Calculated properties

HSE06//r²SCAN+rVV10 gives the reaction O(surface) + 2 HCl(g) → 2 Cl(surface) + H2O(g) on initially clean monoclinic HfO₂(1̄11) with 5.3 O per nm² each replaced by 2 Cl (1.31 nm² cell) (remark: not checked against measurements; a rebuilt layer, which a real surface needn't reach) a ΔEr averaged over coverage from 0 to this value of -0.86 eV and an incremental reaction energy, averaged from 3.1 per nm² up to this coverage of -0.08 eV.

DFT-r2SCAN gives a free-standing (110) slab, 0.94 nm thick, of cubic rhodium (Rh) (space group Fm3̄m, no. 225) (7 atomic layers, 300 K, current along [001]) (remark: not checked against measurements; magnetic here, unlike the bulk, perhaps spuriously; functionals differ widely on its moments; another spin state competes) a width-normalized ballistic conductance of 18.5 G₀/nm, a ballistic conductance per unit cross-sectional area of 1.52 ×10¹⁵ S/m², an area-normalized ballistic conductance relative to bulk of 0.639, a bulk-normalized conductivity (CRTA, same τ as bulk) of 0.446 and a percentage of ballistic conductance carried by majority-spin electrons of 58 %.

DLPNO-CCSD(T)/CBS//B3LYP-D4 plus ωB97M-V/SMD solvation predicts that the aqueous cleavage of the Si-Si bond of SiH2-SiH2 in the ring SiH2(SiH2)3 (a cluster model of amorphous silicon) by HF2⁻ (3 further explicit waters, etchant at 1 mol/L, associative path) (remark: this method missed its lab check; no saddle was found, so a constrained structure stands in for it) has a G(TS3) − G(separated reactants) at 25 °C for forming the Si–F bond with 2 H transfers of 47.8 kJ mol⁻¹.

harmonic transition-state theory on optB88-vdW//rev-vdW-DF2 gives SiHCl* dissociation to SiH* + Cl* over the Ru/Si-terminated CsCl-type RuSi(110) slab (remark: the same calculation in rev-vdW-DF2 missed its lab check on barriers; the saddle has no imaginary mode on a rigid slab) a log10 k_fwd (s⁻¹) at 200 °C of 6.2, a log10 k_fwd (s⁻¹) at 300 °C of 7.3, a log10 k_fwd (s⁻¹) at 400 °C of 8.1 and a log10 of the reverse reaction rate per site in s⁻¹ at unit coverages and 300 °C of 12.3.

optB88-vdW//rev-vdW-DF2 predicts that the reaction SiHF3* → SiF3* + H* on Si-terminated C49-TiSi2(021) (axes a < c < b) (remark: the same calculation in rev-vdW-DF2 missed its lab check; the saddle is mainly another motion than the bond's breaking) has a barrier height from the adsorbed reactant to the transition state of 0.26 eV and an ETS − E(gas-phase reactant) of -0.01 eV.

one-shot HSE06 on r²SCAN+rVV10 orbitals and geometries gives an isolated slab of 6 cation layers cleaved from bulk rutile SnO₂ (P42/mnm) along the (100) plane (2×1 cell, with 1 NH3 taken up on each face per 30 Å² cell) (remark: not checked against measurements; sensitive to the arrangement of H; a one-shot gap may be too wide; the k-mesh can miss a band edge) an electron affinity averaged over both surfaces of 4.00 eV and a calculated Eg (counting any surface states) of 3.23 eV.

rev-vdW-DF2 with HSE06 band edges predicts that substitutional Al on the Ti site (Al_Ti) in cubic strontium titanate (with the pure elements as reservoirs) (remark: not checked against measurements) has a formation energy for EF in the middle of the band gap of 1.67 eV and a thermodynamically stable charge state at EF = E_VBM + Eg/2 of -1 e.

transition-state theory on r²SCAN+rVV10 predicts that the reaction Ru(tmm)(CO)3 → Ru(tmm)(CO)2* + CO (Ru(tmm)(CO)3 = tricarbonyl(trimethylenemethane)ruthenium) at a full inhibitor layer of butanoic acid (bound by nPrCOOH + NH2* → C4H7O2* + NH3; 4.3 per nm²), less one molecule per cell, on a-Si₃N₄ with 4.3 NH₂/nm² and 4.3 NH/nm² (1.16 nm² cell, gas at 10 Pa) (remark: not checked against measurements; its edge-sharing tetrahedra may be unusually reactive; one patch of a glass that a learned potential made; the slab has a lower form; with estimated vibrations) has a log10 of the site-normalised net rate (s⁻¹) at 150 °C, parallel reactions not considered of -19.7, a log10 of the site-normalised net rate (s⁻¹) at 250 °C, parallel reactions not considered of -16.0 and a log10 of the site-normalised net rate (s⁻¹) at 350 °C, parallel reactions not considered of -13.5.

r²SCAN on r²SCAN+rVV10 geometries predicts that a C atom (in C5H5Co; bonded to H, 2 C and Co; one of 5 alike) of the adsorbed product of the step Co(C5H5)(CO)* → Co(C5H5)* + CO* (earlier: CoCp(CO)2 dissociates at its bond to CO) on pristine Ru(0001) (coverage 0.99 per nm²) (remark: not fully relaxed in its magnetic state; may be in another magnetic state; the product may have lower forms) has a C Bader charge (ground state) of -0.13 e, a q_Bader(C) with the core hole (hole charge included) of -1.24 e and a change in adsorbate Bader electron population from the ground state to the core-hole state (overestimates electron transfer) of 0.80.

ωB97M-V//ωB97X-D3(BJ) gives the gas-phase dissociation Pt(cod) → Pt + cod (cod: 1,5-cyclooctadiene) (remark: not checked against measurements; a ground state's spin is unsure) a bond dissociation energy at 0 K of 2.23 eV.

optB88-vdW//r²SCAN+rVV10 predicts that the reaction O-H* + Ru(cymene)(chd) → O-Ru(chd)(cymene·H)* (Ru(cymene)(chd) = (1,3-cyclohexadiene)(p-cymene)ruthenium) at a full inhibitor layer of bis(dimethylamino)dimethylsilane (bound by SiMe2(NMe2)2 + H* → SiC4H12N* + C2H7N; 2.1 per nm²) on a-SiO₂ (4.1 OH/nm²) (1.45 nm² cell) (remark: not checked against measurements; from a constrained structure, not a true saddle; one patch of a glass that a learned potential made; the slab has a lower form) has a saddle-point energy relative to the isolated reactants of 1.01 eV, an ETS − EIS, with the adsorbed state as initial state (IS) of 2.18 eV and a shift of the transition-state energy by the inhibitor, inhibited less uninhibited surface, each at its best site of 1.08 eV.

RPBE + harmonic transition-state theory on rescaled r²SCAN geometries and vibrations predicts that diffusion of interstitial B in cubic ruthenium aluminide (RuAl) (space group Pm3̄m, no. 221) (under 1 bar each of B2H6 and H2, as if the solution stayed dilute and no compound formed) (remark: not checked against measurements; beyond the dilute limit, so only a formal value) has a log10 permeability in atoms/(m·s) at 400 °C of 12.7 and a log10 permeability in atoms/(m·s) at 800 °C of 18.7.

ωB97M-V//ωB97X-D3(BJ) predicts that the reaction IrOF₂(g) + e⁻ → IrF₂(g) + O⁻(g) (remark: not checked against measurements; unsure, as CCSD(T) disagrees; includes a large, rough spin-orbit shift) has a thermochemical threshold at 0 K of 2.38 eV.

harmonic transition-state theory on rev-vdW-DF2 predicts that the reaction Ni(CH2CHCH2)(Cp)* → Ni(CH2CHCH2)* + (Cp)* on Ni-terminated δ-Ni2Si(100) (axes b < a < c) (remark: this method missed its lab check on barriers; the saddle has no imaginary mode on a rigid slab) has a log10 k_fwd (s⁻¹) at 200 °C of 10.9, a log10 k_fwd (s⁻¹) at 300 °C of 11.3, a log10 k_fwd (s⁻¹) at 400 °C of 11.7, a log10 of the reverse reaction rate per site in s⁻¹ at unit coverages and 300 °C of 9.4 and a log10 of the reactive uptake coefficient per gas-surface collision at T = 300 °C of 0.0.

harmonic transition-state theory on r²SCAN+rVV10//rev-vdW-DF2 predicts that loss of one Cl atom from adsorbed MoOCl₄ to the surface, forming MoOCl₃* and Cl*, on Si-terminated Mo₃Si(110) (remark: the same calculation in rev-vdW-DF2 missed its lab check on barriers) has a log10 k_fwd (s⁻¹) at 200 °C of 12.0, a log10 k_fwd (s⁻¹) at 300 °C of 12.1, a log10 k_fwd (s⁻¹) at 400 °C of 12.2, a log10 of the reverse reaction rate per site in s⁻¹ at unit coverages and 300 °C of 8.1 and a log10 of the reactive uptake coefficient per gas-surface collision at T = 300 °C of 0.0.

DFT-HSE06 gives substitutional Cd on the Ga site in freestanding GaSe monolayer (remark: not checked against measurements) a formation energy when neutral (from hcp Cd and solid Ga) of 1.28 eV.

DFT-PBEsol predicts that wurtzite ZnO with Mg on 33.3% of the cation sites ((0001) film at 0% biaxial strain, one quasi-random Zn32Mg16O48 cell, single domain) (remark: not checked against measurements) has a C11 of 197 GPa, a C12 of 115 GPa, a C13 of 102 GPa, a C33 of 190 GPa and a C44 of 40 GPa.

LAK on r²SCAN geometries gives an O atom (bonded to 3 In and 1 Zn; 3.68 Å from the defect) at interstitial H (charge -1; as a hydroxyl; nearest metals Ga at 2.4 Å, In at 2.6 Å, In at 2.8 Å, Ga at 2.8 Å and In at 2.8 Å) in a-InGaZnO₄ at a low density of 5.53 g/cm³ (remark: such values missed their lab check; a learned potential made the glass; the structure isn't a minimum in HSE06; metals trap two of the electrons, and in HSE06 such forms are almost never as stable as charge +1; includes a lasting rearrangement of the glass; the sign means little, as η is near 1) a ¹⁷O quadrupole coupling constant (C_Q) of 3.67 MHz.

RPBE on r²SCAN geometries predicts that substitutional Co on the Ti site (Co_Ti) in hexagonal AlTi₂N (space group P6₃/mmc, no. 194) (remark: not checked against measurements) has a dissolution energy of Co with elemental bulk Co and Ti as reference states of 2.47 eV.

RPBE//rev-vdW-DF2 gives Mo(110) with adsorbed SiHF₂ (remark: the same calculation in rev-vdW-DF2 missed its lab check) a formation energy relative to HF(g), SiH₄(g) and H₂(g) of -3.30 eV.

harmonic transition-state theory on RPBE//rev-vdW-DF2 gives the reaction Al(C2H5)(acac)* → Al(acac)* + C2H5* on Al/Ir-terminated IrAl(110) (acac: acetylacetonate) a log10 k_fwd (s⁻¹) at 200 °C of 13.0, a log10 k_fwd (s⁻¹) at 300 °C of 13.1, a log10 k_fwd (s⁻¹) at 400 °C of 13.1 and a log10 of the reverse reaction rate per site in s⁻¹ at unit coverages and 300 °C of 3.7.

ωB97M-V//ωB97X-D3(BJ) predicts that the gas-phase dissociative ionization e⁻ + Hmmp → CH3OCH2C(CH3)OH⁺ + CH3 + 2 e⁻ (parent molecule: 1-methoxy-2-methyl-2-propanol) has a thermochemical threshold at 0 K of 9.48 eV.

scalar-relativistic r²SCAN gives an isolated pair of neutral He and Bi atoms (lowest electronic state found, spin-unrestricted) a net number of unpaired electrons at 0.8 Å of 1, a net number of unpaired electrons at 0.9 Å of 1, a net number of unpaired electrons at 1 Å of 1, a net number of unpaired electrons at 1.1 Å of 1, a net number of unpaired electrons at 1.2 Å of 1 and a net number of unpaired electrons at 1.3 Å of 1.

LAK ΔSCF on r²SCAN geometries predicts that the metal atom (of those within 4 Å) whose 1s level changes most at an O vacancy (charge +2) in amorphous oxide of In and Ga in the atomic ratio 3:1 (remark: not checked against measurements; a learned potential made the glass; without the cell's charged background, about 0.2 eV higher per unit of positive charge; some sites include a lasting rearrangement of the glass) has an average Ga 2p chemical shift at 4 gallium sites from the mean gallium binding energy in the defect-free film of 0.07 eV, a min. ΔBE(Ga 2p) (4 Ga sites, vs. mean Ga BE of the defect-free film) of -0.64 eV, a Ga 2p chemical shift with respect to the average Ga 2p binding energy in the defect-free film, highest of 4 sites where that atom is gallium of 0.39 eV, an average In 3d chemical shift at 12 indium sites from the mean indium binding energy in the defect-free film of 0.27 eV, a min. ΔBE(In 3d) (12 In sites, vs. mean In BE of the defect-free film) of -0.22 eV and an In 3d chemical shift with respect to the average In 3d binding energy in the defect-free film, highest of 12 sites where that atom is indium of 0.78 eV.